Calculated properties

r²SCAN on HSE06 geometries gives a Cr-for-Ti substitution in tetragonal TiSrO3 in I4/mcm, tetragonal (spin-1 center in the 0 charge state, symmetry close to C1) (remark: some of the distortion may be the host's own) a net unpaired spin on all chromium atoms combined of 1.87 electrons, a net unpaired spin on all oxygen atoms combined of 0.06 electrons, a net unpaired spin on all strontium atoms combined of 0.01 electrons and a net unpaired spin on all titanium atoms combined of 0.06 electrons.